DFT results

MgMn5Se6 (C2/m)
functional: r2SCAN meta-GGA
nearest neighbours (Mn–Se): 2.70 Å
nearest neighbours (Mg–Se): 2.72 Å

B15CaK7O30Y2 (R32)
functional: r2SCAN meta-GGA
nearest neighbours (B–O): 1.33 Å
nearest neighbours (Y–O): 2.21 Å
nearest neighbours (Ca–O): 2.36 Å
nearest neighbours (K–O): 2.72 Å

Ce2MnO4 (Fd-3m)
functional: r2SCAN+U
nearest neighbours (Mn–O): 2.18 Å
nearest neighbours (Ce–O): 2.40 Å

HfMgPdRh (F-43m)
functional: r2SCAN meta-GGA
nearest neighbours (Hf–Rh): 2.77 Å
nearest neighbours (Mg–Pd): 2.77 Å
nearest neighbours (Mg–Rh): 2.77 Å

BaZn2Al4 (Cmmm)
functional: r2SCAN meta-GGA
nearest neighbours (Zn–Al): 2.64 Å
nearest neighbours (Ba–Zn): 3.37 Å

Na3Np3S8Sn (R-3m)
functional: r2SCAN meta-GGA
nearest neighbours (Sn–S): 2.66 Å
nearest neighbours (Np–S): 2.79 Å
nearest neighbours (Na–S): 2.93 Å

BiCoPaO5 (C2/c)
functional: r2SCAN+U
nearest neighbours (Co–O): 1.93 Å
nearest neighbours (Pa–O): 2.14 Å
nearest neighbours (Bi–O): 2.25 Å

Hf4CuInN2 (P-6m2)
functional: r2SCAN meta-GGA
nearest neighbours (Hf–N): 2.24 Å
nearest neighbours (Hf–Cu): 2.78 Å
nearest neighbours (Hf–In): 3.08 Å